Computed values

Crystal & Symmetry & Method & ρλ figure of merit along the worst transport axis [×10⁻¹⁶ Ω m²] \\
\hline
Mg$_7$Au$_2$ & #164 & DFT (r2SCAN) & 14.3 \\